Calculated properties

orthorhombic GaAl₂N₂As (space group Imm2) by GGA-PBE => lowest optical phonon at the zone centre (negative if imaginary) 118.3 cm⁻¹